DFT results

Calculations on a sheet of GeSSe (two layers, turned 180°, S over Ge) with PBEsol+D3 (remark: doubtful) yield a work function of 5.66 eV. Calculations on AlInAsSb (Pmm2) with GGA-PBEsol (remark: doubtful: the gap is so narrow that the bands may be inverted) yield a hole mass (harmonic mean over directions) of 0.067 m_e. With r²SCAN, we obtain for WNbGeSi3 (Cm) a volume of 14.4 Å³ per atom. Calculations on a 2D form of InSbTe3 (two monolayers in the same orientation, tellurium above antimony) with PBE+D3 yield a computed band gap of 0.00 eV.